First-principles data

Calculations on LiCuHgSiS4 [I-4] with DFT-PBEsol yield a volume per atom of 19.4 Å³ per atom.
Calculations on LaLuO3 [P3m1] ((11-20) plane strained biaxially by -0.8%) with DFT (r2SCAN) yield a volume per atom of 14.5 Å³ per atom.